a-In-Ga-O (cation ratio In:Ga = 1:5), Ga atom (bonded to 4 O; 2.11 Å from the defect) at an O vacancy with two H 4.0 and 5.8 Å away (charge +2; as one H on metal and a hydroxyl; the missing O was bonded to 3 Ga; the metals nearest to the vacant site are Ga at 2.1 Å, Ga at 2.2 Å, Ga at 2.6 Å, Ga at 2.8 Å and Ga at 3.0 Å) | HSE06 on r2SCAN geometries (remark: such values missed their lab check; a learned potential made the glass; includes a lasting rearrangement of the glass; the sign means little, as η is near 1) | ⁷¹Ga quadrupole coupling C_Q (eQV_zz/h): 21.0 MHz
reaction Ni(CH2CHCH2)(Cp)* → Ni(CH2CHCH)(Cp)* + H* on Ni-terminated δ-Ni2Si(100) (axes b < a < c) precovered with 22.9 Ni per nm², 1.05 nm² of surface per periodic cell | harmonic transition-state theory on RPBE//rev-vdW-DF2 (remark: the barrier may be too high, as the path starts above the reactants' lowest state; the program warned about an electronic state; may be too fast, as any rise to the separated fragments isn't counted) | log10 of the reaction probability per incident gas molecule at 300 °C: 0.0
the gas-phase dissociation Te(NMe2)2⁺ → Te(NMe2) + NMe2⁺ (rearranged) | ωB97M-V//ωB97X-D3(BJ) (remark: not checked against measurements) | dissociation energy D_0: 0.36 eV
CH$_{3}$CH on Al/Cu-terminated θ-CuAl$_{2}$(101) | rev-vdW-DF2 | minimum adsorbate–surface C–Al distance: 2.04 Å | minimum adsorbate–surface C–Cu distance: 2.08 Å | longest C–H bond in the adsorbed species: 1.12 Å | intra-adsorbate C–C bond length: 1.53 Å
MoP (P-6m2), La migration by the vacancy mechanism, on Mo's site, paired with a vacancy of Mo | RPBE on r2SCAN geometries (remark: the same calculation in r2SCAN missed its lab check; a structure wasn't relaxed in its final electronic state; a saddle isn't fully relaxed; an upper bound) | activation energy of diffusion at a fixed vacancy concentration: 3.30 eV
H-saturated Si(100)-2×1 (two H per dimer, one on each Si), band of the Si-C stretch of CH bonded to two C and Si (mixed with the motion of the slab's own bonds; one mode per cell) at the reacting site after the step Si-H* + CoCp2 → Si-C5H5* + CoH(C5H5), cell covering 1.2 square nanometres | r2SCAN+rVV10 (remark: not checked against measurements; the product may have lower forms; less sure, as it couples to atoms that were held) | IR intensity per cell with the field normal to the surface: 8.2 km/mol
a shorted capacitor of tetragonal (P4mm) PbTiO3 (001) on SrO-ended SrRuO3(001) and under Ag(001), 17 cation planes thick, ending in TiO2, cubic perovskite SrRuO3 and fcc Ag strained to fit the film, abrupt single-domain model, polarized away from the top interface, reached by spontaneous reversal from the opposite polarity | LDA on r2SCAN+rVV10 geometries (remark: not checked against measurements; the top electrode is strained by up to 5.0%; sensitive to the k-mesh; carriers spilled into the film in r2SCAN+rVV10, so barriers and fields reflect a pinned band edge, not the interface) | E$_{z}$ in the film (+z along the out-of-plane polarization): -3.2 MV/cm
4H-SiC (P6$_{3}$mc, No. 186), nitrogen–sulfur complex (N$_{\mathrm{i}}$–S$_{\mathrm{C}}$), 4H polytype, charge -1, Cs symmetry, local vibrational mode: the only one | r2SCAN | fraction of the mode's kinetic energy on a Si atom 1.75 Å from the defect's N atom (smaller fraction of 2 such atoms): 0.03 | polar angle θ of the displacement relative to c (defect N): 90 °